Compound, System, Method, Remark, "EB(Ir 4f7/2) (EF = 0, calibrated to one experimental line) [eV]", EB(Ir 4f7/2) − EB(substrate Ir 4f7/2) [eV], "Ir 4f7/2 XPS shift due to initial-state effects, measured from the substrate's own peak [eV]", Final-state contribution to the Ir 4f7/2 core-level shift relative to the substrate peak [eV]
adsorbate-free Ir (111) facet, "surface Ir atom (bonded to 9 Ir, and to Cl and Ta of the adsorbate; 0.1 Å above the adsorbate-free surface's top heavy atom; one of 2 alike) beside the adsorbed product of the step TaCl5 → TaCl4* + Cl*, 0.98 nm⁻² coverage", r2SCAN ΔSCF on r2SCAN+rVV10 geometries, "its lab check passed, but had no case like this; the product may have lower forms", 60.50, -0.31, -0.34, 0.03